{"formula": "HfSn2S3Se3", "sg": "R3", "case": "sheet, 1 layer", "xc": "HSEsol", "calculated minimum direct band gap [eV]": 1.683}
{"formula": "rhombohedral Ag1 Sc1 Te2", "sg": "R3m, No. 160", "xc": "r²SCAN+rVV10", "calculated largest spacing between adjacent energy levels near the Fermi level [eV]": 0.478, "calculated highest occupied to lowest unoccupied eigenvalue gap [eV]": 0.478}
{"formula": "monoclinic Mg5 Ni1 O6", "sg": "C2/m, No. 12", "case": "neutral oxygen vacancy (V(O)) (site 1 of 2), periodic cell with 36 atoms", "xc": "PBEsol+U", "cell spin magnetic moment [μB]": 6, "maximum local spin moment [μB]": 1.694}
{"formula": "Mg3ZnO4", "sg": "C2/m", "case": "neutral Mg vacancy (site 3 of 3), 32-atom cell", "xc": "HISS", "calculated largest spacing between adjacent energy levels near the Fermi level [eV]": 3.553, "calculated highest occupied to lowest unoccupied eigenvalue gap [eV]": 0.874, "cell spin magnetic moment [μB]": 2, "maximum local spin moment [μB]": 0.647}